formula; space group; theory; m*_DOS,e (HSE06) [m0]
Sn3Ti2O10; Cmm2; HSE06 with spin-orbit coupling where it matters, at 300 K; 1.37